1. InN4Sc3 in R-3m, (11-20) surface plane, t_film = 8.0 Å: r2SCAN electron affinity 3.08 eV
2. O2Zr in Pca21, (010) surface plane, t_film = 5.1 Å: r2SCAN electron affinity 3.67 eV [measured: O2Zr (phase not stated): electron affinity = 2.07 eV]
3. HfS3SeSn, atomically thin sheet: SCAN electron affinity 6.28 eV
4. Ga5In3Se8 in Cm, atomically thin sheet, 1L: PBE+D3(BJ) electron affinity 4.07 eV